DFT results

- Sr2Te3Se in P1: MACE-MPA-0 (machine-learned potential) (remark: doubtful) energy of mixing ΔE_mix (reference states: SrSe2 and SrTe2, both in space group C2/c) 11.71 meV per atom